Calculated properties

lead hafnium ruthenium oxide Pb2HfRuO6 [I4/m], neutral Pb vacancy defect (VPb), simulation box of 30 atoms by r²SCAN => density of states within about 0.4 eV of the Fermi level 0.164 states/eV per atom, spin polarisation near the Fermi level -97.64 %, net spin moment of the cell 8 μB, largest spin moment on one atom 1.592 μB